{"compound": "clean Cu(111)", "system": "surface Cu atom (bonded to H and 9 Cu; level with the adsorbate-free surface's top heavy atom; one of 2 alike) beside reacted AlH3(NEtMe2) (split into C4H13AlN (on Cu) and H (on Cu)), θ = 1.14 nm⁻²", "method": "r²SCAN+rVV10", "remark": "other products may be lower", "bond distance R(Cu–H) [Å]": 1.76, "Cu-Cu bond length (min) [Å]": 2.51, "longest Cu–Cu bond length [Å]": 2.55}